We ran LAK on r²SCAN geometries on an O atom (bonded to 3 In and 1 Ga; 3.92 Å from the defect) at interstitial H (charge -1; as H on metal; nearest metals In at 2.0 Å, In at 2.0 Å, Ga at 3.0 Å, Ga at 3.2 Å and In at 3.5 Å) in amorphous indium-gallium oxide (2:1 In:Ga) (remark: such values missed their lab check; a learned potential made the glass; usually not the lowest form at this charge; includes a lasting rearrangement of the glass) and found that its ¹⁷O C_Q is 2.20 MHz.
We ran DFT (r2SCAN) on an O atom (bonded to 3 In and 1 Zn; 2.83 Å from the defect) at an O vacancy (charge +2; the missing O was bonded to 2 In, 1 Ga and 1 Zn; nearest metals Zn at 2.3 Å, Ga at 2.3 Å, In at 2.4 Å, In at 2.4 Å and Zn at 3.7 Å) in InGaZnO4 (amorphous, quench rate = 3 K/ps) (remark: not checked against measurements; a learned potential made the glass; without the cell's charged background, about 0.2 eV higher per unit of positive charge; with the core hole its sign may differ) and found that its initial-state O 1s core-level shift (CLS) from the mean O binding energy in the defect-free film is -0.14 eV and its defect-induced initial-state shift in the O 1s binding energy of the same atom is 0.28 eV.
We ran r²SCAN+rVV10 on W(NtBu)2(NMe2)2 adsorbed on bare wurtzite ZnO(10-10) (associative (non-dissociative) adsorption at 0.54 nm⁻²) and found that its deformation energy of the surface is 0.83 eV, its distortion energy of the adsorbate, E_dist,ads is 2.24 eV, its ΔE_int of the deformed adsorbate and slab is -6.48 eV and its ΔE_c,nl on adsorption (nonlocal dispersion term) is -1.09 eV.
We ran PBEsol on HSE06 geometries on a Tc-for-Si substitution (TcSi) in beta-Si3N4 (charge +2, spin 1/2, about Cs symmetry, nucleus: Si with 4 N at 1.71 to 1.78 Å, 3.02 Å from the atom with the most spin, mean of 2 alike) and found that its integrated spin magnetization in the atom's Voronoi volume is 0.009 electrons.
We ran HSE06 ΔSCF on r²SCAN+rVV10 geometries on a C atom (in C6H18N3Sn; bonded to 3 H and N; C-N 1.45 Å) of the adsorbed product of the step Sn(NMe2)4 → Sn(NMe2)3* + NMe2* on bare m-HfO2(-111) surface (adsorbed at a surface density of 0.76 × 10¹⁴ per cm²) (remark: not checked against measurements; the product may have lower forms) and found that its C 1s XPS peak shift in binding energy, referenced to the C site bonded to 3 H and N in the gas-phase TDMASn precursor is -0.28 eV.
We ran HSE06 on r²SCAN geometries on an O atom (neighbours Zn at 1.86 Å (which has 2 O), Ga at 1.87 Å (5 O), Zn at 1.97 Å (4 O); 1.79 Å from the defect) at an O vacancy with one H 3.9 Å away (charge 0; as H on metal; the missing O was bonded to 2 Ga and 1 Zn; the metals nearest to the vacant site are Zn at 1.4 Å, Ga at 1.9 Å, Ga at 2.3 Å, Zn at 3.1 Å and Zn at 3.7 Å) in a-In–Ga–Zn–O with cation ratio In:Ga:Zn = 1:3:2 (remark: not checked against measurements; a learned potential made the glass; this form is never the stable one in HSE06) and found that its A_iso(¹⁷O) is -33.1 MHz, its ¹⁷O hyperfine tensor eigenvalue closest to zero is -19.6 MHz, its intermediate-magnitude principal component of the oxygen-17 hyperfine interaction is -20.3 MHz and its principal value of A(¹⁷O) with the largest magnitude is -59.4 MHz.
We ran rev-vdW-DF2 on an ordered monolayer of the thiol C11H22S (R-SH → RS* + ½ H2, R = undec-10-enyl) on clean Co(0001) single-crystal surface (coverage 4.76 molecules nm⁻², 1 per surface cell) (remark: not checked against measurements) and found that its ΔE_rxn per molecule (vs uncoated surface + gas, negative if favourable) is -2.53 eV, its grafting energy per unit area from the vapour onto the ungrafted surface (negative = favourable) is -12.0 eV/nm² and its WF of the uncoated surface is 5.22 eV.
When the reaction AlH3(N(CH3)3)* → AlH2(N(CH3)3)* + H* on Al-terminated θ-CuAl2(001) precovered with 0.5 iPr-amd per nm² (1.83 nm² cell, iPr-amd: N,N'-diisopropylacetamidinate) is calculated with rev-vdW-DF2 (remark: this method missed its lab check on clean surfaces' barriers), the E_a from the adsorbed reactant is 0.64 eV and the E_TS relative to the gas-phase reactant is -1.01 eV.
When an isolated 1.25 nm thick (110) slab of PtAl2 (#225) (6-layer slab at 300 K, current in the [1-10] direction) is calculated with PBEsol + non-self-consistent spin-orbit coupling on rescaled r²SCAN geometries (remark: not checked against measurements), the width-normalized ballistic conductance at ΔE_F = -0.2 eV is 8.88 G₀/nm, the width-normalized ballistic conductance at ΔE_F = -0.1 eV is 9.17 G₀/nm, the width-normalized ballistic conductance at ΔE_F = +0.1 eV is 10.1 G₀/nm and the width-normalized ballistic conductance at ΔE_F = +0.2 eV is 10.5 G₀/nm.
When an In atom (bonded to 5 O; to 4 O without the defect; 3.42 Å from the defect) at an O vacancy holding two H (charge 0; as two H on metals; the missing O was bonded to 3 In; nearest metals In at 1.8 Å, In at 2.3 Å, In at 2.4 Å, In at 3.1 Å and In at 3.3 Å) in amorphous In-Zn oxide (In:Zn = 5:1) is calculated with DFT (r2SCAN) (remark: not checked against measurements; a learned potential made the glass; with the core hole its sign may differ), the initial-state In 1s core-level shift (CLS) from the mean In binding energy in the defect-free film is -0.07 eV and the defect-induced initial-state shift in the In 1s binding energy of the same atom is -0.04 eV.
When Rh on Mg's site in MgO (Fm-3m) (charge +2, spin 1/2, about D4h symmetry, nucleus: O with 6 Mg at 2.09 to 2.13 Å, 3.62 Å from the atom with the most spin, mean of 8 alike) is calculated with PBEsol on HSE06 geometries, the isotropic ¹⁷O HFCC is -0.71 MHz, the A_dip(¹⁷O) (A∥ = A_iso + 2A_dip) is -1.13 MHz, the ¹⁷O NQCC is -0.18 MHz and the integrated spin magnetization in the atom's Voronoi volume is 0.006 electrons.
We ran DD-PBE0 on HSE06 geometries on Be on In's site in bixbyite In2O3 (Ia-3) (charge +1, spin 1, on the In site with 6 O at a mean 2.19 Å, about C1 symmetry, nucleus: In with 6 O at 2.14 to 2.32 Å, 2.14 Å from the atom with the most spin) (remark: a lower, rearranged state exists; the isotropic part lacks core polarization) and found that its ¹¹⁵In isotropic hyperfine constant is -62.5 MHz and its b(¹¹⁵In) (A∥ = a + 2b) is -1.38 MHz.
We ran PBE0-D3(BJ)/SMD//B3LYP-D4 with no outer waters on the aqueous conversion of [Y(C2H3O2)2(H2O)5]⁺ (tricapped trigonal prismatic, singlet, ligand bound by 4 carboxyl O) to [Y(C2H3O2)2(H2O)7]⁺ (tricapped trigonal prismatic, singlet, ligand bound by 2 carboxyl O) (balanced by liquid water; ligand, in any protonation state: acetate) (remark: not checked against measurements) and found that its standard Gibbs free energy change at 25 °C is 25.8 kJ/mol.
We ran r²SCAN on r²SCAN+rVV10 geometries on a surface O atom (bonded to 2 Ga, and to Ga of the adsorbate; 1.8 Å below the adsorbate-free surface's top heavy atom) beside the adsorbed product of the step O-GaMe2* + H2O → O-GaMe(OH)* + CH4 (earlier: GaMe3 binds at O-H and loses Me as CH4) on hydroxyl-covered β-Ga2O3(010) slab with 5.8 terminal and 5.8 bridging OH per nm² of surface (adsorbed at a surface density of 0.73 × 10¹⁴ per cm²) (remark: the product may have lower forms) and found that its ground-state Bader charge of O is -1.28 e and its Bader charge on O in the core-hole state, including the charge of the hole is -0.77 e.
We ran r²SCAN on HSE06 geometries on a Sn-for-P substitution (SnP) in GaP (charge +1, spin 1, about C3v symmetry, nucleus: P with 4 Ga at 2.34 to 2.38 Å, 3.88 Å from the atom with the most spin, mean of 6 alike) (remark: the ground state is unsure; the isotropic part lacks core polarization) and found that its ³¹P Fermi contact hyperfine constant is 28.6 MHz and its ³¹P anisotropic hyperfine coupling constant b (A∥ = a + 2b) is 12.7 MHz.
We ran rev-vdW-DF2 on the reaction H2O* + O* → 2 OH* on Ni-terminated δ-Ni2Si(100) (axes b < a < c) precovered with 15.3 Si per nm² (simulation cell of 1.05 nm² in the surface plane) and found that its length of the breaking O-H bond in the transition state is 1.21 angstrom, its transition-state H–O distance for the bond being formed is 1.22 angstrom, its transition-state imaginary-mode wavenumber with immobile slab atoms, sign dropped is 463 1/cm, its net QTAIM charge on the adsorbate in the transition state is -1.68 e and its ZPE difference between transition state and initial state is -0.08 eV.
When an O atom (bonded to 2 In, 1 Ga and 1 Zn; to 1 In, 1 Ga and 1 Zn without the defect; 3.95 Å from the defect) at interstitial H (charge -1; as H on metal; nearest metals Ga at 1.7 Å, Ga at 1.8 Å, Ga at 2.6 Å, Zn at 2.7 Å and In at 3.1 Å) in a-In–Ga–Zn–O with cation ratio In:Ga:Zn = 1:4:1 is calculated with DFT (r2SCAN) (remark: not checked against measurements; a learned potential made the glass; usually not the lowest form at this charge; without the cell's charged background, about 0.2 eV higher per unit of positive charge; with the core hole its sign may differ), the initial-state O 1s core-level shift (CLS) from the mean O binding energy in the defect-free film is 0.23 eV and the defect-induced initial-state shift in the O 1s binding energy of the same atom is 0.25 eV.
When Ni3Sn4 (#12) ((010)-oriented single crystal, current in the (010) plane at 90° to [001], completely diffuse boundary scattering at the surfaces) is calculated with r²SCAN + a Boltzmann size-effect model (remark: not checked against measurements; its bulk resistivity comes from a calculation that missed its lab check), the film resistivity ρ at t = 5 nm, T = 295 K is 55.7 uOhm cm, the film resistivity ρ at t = 10 nm, T = 295 K is 40.6 uOhm cm and the film resistivity ρ at t = 20 nm, T = 295 K is 31.9 uOhm cm.
When a C atom (bonded to H, 2 C and Ir; C-C 1.45 to 1.53 Å, C-Ir 2.17 Å) of intact adsorbed (1,3-cyclohexadiene)(methylcyclopentadienyl)iridium on 0.25 ML O(fcc)/Ir(111)-(2×2) (adsorbed at a surface density of 0.98 × 10¹⁴ per cm²) is calculated with r²SCAN ΔSCF on r²SCAN+rVV10 geometries (remark: not checked against measurements; partly dissociated, with a bond stretched by over 18%; a bond of the surface opens), the core-level C 1s binding-energy shift (relative to C bonded to H, 2 C and Ir in gaseous Ir(MeCp)(chd), 1.44, 1.44 and 2.18 Å from its heavy neighbours, after adding the adsorbate-free surface's work function) is -0.83 eV, the initial-state part of the C 1s shift (relative to C bonded to H, 2 C and Ir in gaseous Ir(MeCp)(chd), 1.44, 1.44 and 2.18 Å from its heavy neighbours, after adding the adsorbate-free surface's work function) is 1.47 eV and the final-state (screening) part of the C 1s shift (relative to C bonded to H, 2 C and Ir in gaseous Ir(MeCp)(chd), 1.44, 1.44 and 2.18 Å from its heavy neighbours, after adding the adsorbate-free surface's work function) is -2.30 eV.
When vacancy-compensated Er-doped Pca2₁ ZrO2, Er on 6.25% of cation sites and vacancies on 1.56% of O sites ((111) layer, -2% biaxial strain, one quasi-random Zr30Er2O63 structure, lowest polarization-inversion path found with no constraint on the path, 32 formula units) is calculated with DFT-LDA (remark: not checked against measurements), the switching barrier E_b is 17.5 meV per formula unit.
We ran r²SCAN+rVV10//rev-vdW-DF2 on CHCCHCHCC on aluminum-terminated D0₂₃-structured ZrAl3(110) (remark: the same calculation in rev-vdW-DF2 missed its lab check) and found that its formation energy referenced to gas-phase CH4 and H2 is 8.78 eV.
When the reaction Se-Se + H2 → Se-H + H-Se of one molecule with one Se-Se bond in amorphous As2Se3 (at one 2.36 Å bond picked as typical, with the attacked Se bonded to 1 Se and 1 As, and the leaving Se to 1 Se and 1 As at an angle of 97° to the bond) is calculated with r²SCAN+rVV10 (remark: a learned potential made the glass), the ZPE correction to the energy of the unreacted molecule next to the bond (relative to the free gas and bare glass) is 0.10 eV and the ZPE correction to ΔE_rxn (relative to the separated gas molecule and glass) is 0.13 eV.
We ran PBEsol ΔSCF on HSE06 geometries on an N atom (bonded to 1 Si at 1.85 Å and 3 Ga at 1.94 to 2.00 Å; bonded to the added Si; 1.4 Å into the GaN from the interface at the Ga face (0001) of GaN) at a Ga dangling bond (backed by three N) with Si in place of the Ga (charge 0; 0.6 Å into the GaN from the interface at the Ga face (0001) of GaN) in a stack of SiO2 on the polar planes of GaN (remark: atoms' shifts narrowly missed their lab check; one small model of the interface) and found that its ΔE_B(N 1s) relative to the same atom in the defect-free system is 0.13 eV, its N 1s initial-state shift referenced to the same atom without the defect is 0.24 eV and its screening part of the defect-induced N 1s core-level shift (same atom, with vs. without the defect) is -0.11 eV.
We ran DFT (r2SCAN) on ZnSe (F-43m) (in shear on (111) along [11-2], other stresses relaxed) and found that its stored elastic energy under 1.4% shear deformation is 0.3 meV per atom, its stored elastic energy under 3.5% shear deformation is 1.9 meV per atom, its stored elastic energy under 7% shear deformation is 7.4 meV per atom, its stored elastic energy under 10.5% shear deformation is 16.0 meV per atom, its stored elastic energy under 14% shear deformation is 27.4 meV per atom and its stored elastic energy under 17.5% shear deformation is 41.1 meV per atom.